DFT results

Compound  Space group  Method  Remark  E_mix (ref. ZnSe and ZnO, both F-43m) [meV atom⁻¹]
Zn2SeO  P-4m2, tetragonal  AM05  doubtful: the cell and its end members may not have kept one structure  161.6
Zn4SeO3  P-43m  AM05  -  141.4